Calculated properties

orthorhombic RbNa(NH2)2 (Pnma) was studied in r²SCAN+rVV10, where its rms displacement at 298 K (N, a) equals 0.153 Å, its rms displacement at 298 K (N, b) equals 0.174 Å, its rms displacement at 298 K (N, c) equals 0.149 Å, its rms displacement at 298 K (H, a) equals 0.225 Å, its rms displacement at 298 K (H, b) equals 0.236 Å and its rms displacement at 298 K (H, c) equals 0.226 Å.